We ran DFT-r2SCAN on ScNbO3 in P-3m1 and found that its magnetic moment per atom is 0.0 μB/atom.

When Mn₅Si₃C in P6₃/mcm is calculated with DFT-r2SCAN, the magnetic moment per atom is 1.3 μB/atom.